[r2SCAN+SOC] Zr2VW3 in P4/mmm: enthalpy of formation = 0.24 eV atom⁻¹
[SCAN] β-bismuth(III) arsenate (remark: doubtful: it includes the strain energy of another functional's geometry): enthalpy of formation = -1.44 eV atom⁻¹ [observed: BiAsO4 (phase not stated): formation enthalpy = -795.21 kJ/mol (298.15 K)]